First-principles data

Q: What does r2SCAN give for V_In near the Al2O3/In-terminated InP(001) interface (9.4 Å into the InP from interface 2, the lower cation-terminated (001) face of InP against Al2O3, at a site bonded to 4 P) (remark: one site in one model; shallow levels aren't counted; the defect moves or rebonds away from this site)?
A: The stable charge with the Fermi level at the VBM of InP is 1 e and the stable charge with the Fermi level at the CBM of InP is -3 e.